Computed values

ZnGaAlSe4 (#82); an optimally tuned hybrid (PBE-based, with a spin-orbit correction); computed excess of the least direct gap over the band gap, by the optimally tuned hybrid: 0.00 eV